Calculated properties

crystal  symmetry  case  theory  directionally averaged hole effective mass (harmonic mean) [m0]  total energy per atom referenced to zero strain [meV/atom]  average of the two in-plane principal stresses (tension taken as positive) [GPa]
rhombohedral ordered Mg0.5Cd0.5Te  R3m  (0001)-plane biaxial strain: -2%  PBEsol  0.250  6.026  -1.390